First-principles data

| Compound | Symmetry | Method | ΔE_f [eV per atom] | expt. |
|---|---|---|---|---|
| TlNb12Te16 | Cm | r2SCAN+rVV10 | -0.6 | - |
| Cu6ZnFe2Ge3S12 | I-4 | DFT-r2SCAN | -0.5 | - |
| CaMg2Ga2N4 | Cm | DFT-HSE06 | -0.7 | - |
| HoPtIn | P-62m | DFT-r2SCAN | -1.1 | - |
| TmOF | P21/c | DFT-r2SCAN | -4.3 | - |
| Cs2Zn3F8 | C2/m | DFT-HSE06 | -2.6 | - |
| Rh3CdB | Pm-3m | DFT-r2SCAN | -0.2 | - |
| U2Fe3Si | P63/mmc | DFT-r2SCAN | -0.2 | - |
| Ti6In2H | Fm-3m | DFT-r2SCAN | -0.3 | - |
| α-KNO3 | Pnma | r2SCANh | -1.0 | formation enthalpy -1.0213 eV/atom (niter, 298 K) |
| Cu2BS3 | Cmc21 | DFT-r2SCAN | -0.4 | - |
| Zr3CuO | Cmcm | DFT-r2SCAN | -1.3 | - |
| Y5Bi4Se | R-3m | r2SCAN+rVV10 | -1.3 | - |
| AgCd2BS4 | Pmn21 | DFT-r2SCAN | -0.6 | - |
| Cs3VF8 | P63mc | r2SCAN+U | -2.9 | - |
| Li4CrCl6F | R3 | r2SCAN+U | -2.0 | - |